Calculated properties

Crystal, Symmetry, Method, Transverse elastic wave velocity in the polycrystal [km/s], Debye temperature (elastic) [K]
tetragonal BeZnSnSiAs4, I-4, DFT-PBEsol, 2.900, 343.7